Q: What does HISS give for the O-site N dopant in a-InGaZnO$_4$ (3 K/ps quench) (site average) (remark: a learned potential made the glass; not checked against measurements, and a related check on crystals missed)?
A: The ΔE for filling V_O with ½N$_2$ (q = 0 → -1, E$_F$ = E$_{CBM}$, negative if favorable) is -0.53 eV and the ΔE for filling V_O with ½N$_2$ (q = +2 → -1, E$_F$ = E$_{CBM}$, negative if favorable) is -1.47 eV.